{"formula": "Ge6 Si1 Sn7", "sg": "#160", "xc": "LAK", "remark": "doubtful: it includes the strain energy of another functional's geometry", "enthalpy of formation [eV/atom]": 0.10}
{"formula": "Au1 In1 Se1 Te1", "sg": "#99", "xc": "SevenNet-l3i5 (machine-learned potential)", "enthalpy of formation [eV/atom]": -0.16}
{"formula": "Pb1 Se3 Ti1", "sg": "#38", "xc": "RPA@r2SCAN", "enthalpy of formation [eV/atom]": -0.75}
{"formula": "KSnH", "sg": "P21/m", "xc": "RPA@r2SCAN", "remark": "doubtful: it includes the strain energy of another functional's geometry", "enthalpy of formation [eV/atom]": -0.23}
{"formula": "Ba1 Ca2 Sn4 Sr1 Zn4", "sg": "#12", "xc": "PET-MAD-S 1.6 (machine-learned potential)", "enthalpy of formation [eV/atom]": -0.62}
{"formula": "Co3 Ge4 Ni4 Ru1", "sg": "#156", "xc": "MACE-MPA-0 (machine-learned potential)", "enthalpy of formation [eV/atom]": -0.15}
{"formula": "Ba3 Fe2 Mg1 O9", "sg": "#164", "xc": "HSE06", "enthalpy of formation [eV/atom]": -2.00}
{"formula": "Cu1 In1 Mg1 Ni1", "sg": "#216", "xc": "rSCAN", "enthalpy of formation [eV/atom]": -0.15}
{"formula": "C2 N2 Ta1 Zr3", "sg": "#166", "xc": "r2SCAN", "enthalpy of formation [eV/atom]": -1.49}
{"formula": "Ba1 In1 O6 Sb1 Sr1", "sg": "#216", "xc": "mBEEF", "enthalpy of formation [eV/atom]": -2.40}
{"formula": "C1 Ge5 Si4", "sg": "#44", "xc": "PBEsol", "enthalpy of formation [eV/atom]": 0.23}
{"formula": "Ca2Pt2Zn", "sg": "Immm", "xc": "PBEsol", "enthalpy of formation [eV/atom]": -0.84}
{"formula": "scheelite-type CaMoO4", "sg": "I41/a", "xc": "rVV10", "enthalpy of formation [eV/atom]": -2.76, "expt.": "formation enthalpy -1541.4 kJ/mol (single crystal, 298 K)"}
{"formula": "Mg1 Mn1 Pd6", "sg": "#107", "xc": "r2SCAN", "enthalpy of formation [eV/atom]": -0.43}
{"formula": "Al4 Pt1 Ru3", "sg": "#166", "xc": "vdW-DF-cx", "remark": "doubtful: it includes the strain energy of another functional's geometry", "enthalpy of formation [eV/atom]": -0.78}
{"formula": "V4CrMn3", "sg": "P4/mmm", "xc": "r2SCAN", "enthalpy of formation [eV/atom]": -0.10}